Compound	Symmetry	Theory	Volume [Å³/atom]
ScHfSn	P63/mmc, hexagonal	DFT (r2SCAN)	21.6
Li4CrCl6F	R3m	r²SCAN+U	20.4